MgMnVP2O8F2 (P-1), neutral O vacancy (site 3 of 4), 30-atom cell | hybrid DFT (HSE06) | theoretical gap between filled and empty levels: 0.110 eV | net spin moment of the cell: 12 μB | largest spin moment on one atom: 4.155 μB
(010) Au3CuGa2 surface (Pmmn), film 10.7 angstroms in thickness | DFT (r2SCAN) | surface energy: 0.80 J/m2
Cr3Au5 (Cmmm) | PET-OMat-S (machine-learned potential) (remark: not the ground state) | shear modulus (Hill average): 36.51 GPa | Young's modulus (Hill average): 99.28 GPa | highest zone-centre vibration of the computed cell: 215.0 cm⁻¹ | Poisson's ratio (Hill average): 0.360 | longitudinal speed of sound in a polycrystal: 3.475 km/s | transverse speed of sound in a polycrystal: 1.627 km/s
BaPtAl2 (R3m) | r2SCAN+SOC | density of states within about 0.4 eV of the Fermi level: 0.644 states/eV per atom
ordered CdSe0.75Te0.25 (Amm2) | hybrid DFT (HSE06) | theoretical widest gap near the Fermi level: 1.145 eV | theoretical gap between filled and empty levels: 1.145 eV
ordered GeSe0.75Te0.25 (Pm), neutral Se on the Te site (Se(Te)), 32-atom supercell | hybrid DFT (HSE06) | theoretical widest gap near the Fermi level: 1.249 eV | theoretical gap between filled and empty levels: 1.249 eV
In5GaAsPSb4 (Cm) | DFT (r2SCAN) | formation energy: -0.25 eV/atom
Hf2MnRh (Fm-3m) | EV93 | density of states within about 0.2 eV of the Fermi level: 0.394 states/eV per atom | mean Fermi velocity: 3.327 10⁵ m/s
Sr2GeO4 (P2_1/c), substitutional H impurity at the O site (H(O)) (site 3 of 4), on 1 of 16 sublattice sites | hybrid DFT (HSE06) | theoretical widest gap near the Fermi level: 3.019 eV | theoretical gap between filled and empty levels: 1.711 eV | net spin moment of the cell: 1 μB | largest spin moment on one atom: 0.146 μB
BaOsTeO6 (P312), neutral O vacancy (V(O)), 27-atom supercell | hybrid DFT (HSE06) | theoretical gap between filled and empty levels: 0.847 eV | net spin moment of the cell: 4 μB | largest spin moment on one atom: 1.999 μB
(001) AuAg surface (Pmma), film 20.0 angstroms in thickness | DFT-PBEsol | density of states within about 0.2 eV of the Fermi level: 0.285 states/eV per atom
TiTa2Mn3 (P4/mmm) | GAM | net magnetic moment: 0.13 μB/atom
Sb2STe2, neutral S vacancy (V(S)) (3-fold site) in a sheet, 40-atom supercell | DFT (LDA) (remark: doubtful: the cells may differ in a second way, such as a distortion that only some of them made, so their differences needn't come from the stated change) | electron affinity: 4.59 eV
Rh2Ga5 (C2/c) | PET-OMAD-S (machine-learned potential) | volume: 15.6 Å³/atom
ordered In0.5Al0.5As (Amm2), substitutional Sn impurity at the In site (Sn(In)) (8-fold site), on 1 of 12 sublattice sites | DFT (r2SCAN) | density of states within about 0.4 eV of the Fermi level: 0.312 states/eV per atom
Cd3Zn2S3Te2 (Cm), (010) surface, 4.2 Å film | DFT-PBEsol | surface energy: 0.28 J/m2
Cu2SiSe3 (Cmc2_1) | r2SCAN+D4 | theoretical band gap: 0.93 eV
Hf2Zr3N4 (P-3m1), (10-11) surface, 10.9 Å film | DFT (LDA) (remark: doubtful: it includes the strain energy of another functional's geometry) | surface energy: 2.60 J/m2
G-phase Ti6Ni7Al16, substitutional Si impurity at the Al site (Si(Al)) (12-fold site), on 1 of 16 sublattice sites | hybrid DFT (HSE06) | density of states within about 0.4 eV of the Fermi level: 0.251 states/eV per atom
MoPt2Si3 (Pmc21) | optB86b-vdW | density of states within about 0.4 eV of the Fermi level: 0.226 states/eV per atom
Ta2MnRu3 (P4/mmm) | PBEsol+DMFT | theoretical band gap: 0.00 eV
GaAlBAs3 (Pm), Si substituting for As (site 6 of 6), 1 in 24 | DFT-PBEsol | lattice constant a: 6.659 Å | lattice constant b: 3.737 Å | lattice constant c: 9.327 Å | mean distance from the doped site to its 2 nearest neighbours: 2.066 Å | change in volume per atom: -0.384 %
BaPdAgZn, (11-20) film, about 9 Å thick | mBEEF | work function: 3.25 eV
ordered YPt2In0.5Al0.5, thin film exposing the (10-10) face, ~8 Å thick, outermost Pt replaced by Ag | hybrid DFT (HSE06) | theoretical band gap: 0.00 eV